With DFT-LDA, we obtain for NbCoIrSi2 in I-4m2 (remark: doubtful: it includes the strain energy of another functional's geometry) an E_f of -0.60 eV/atom.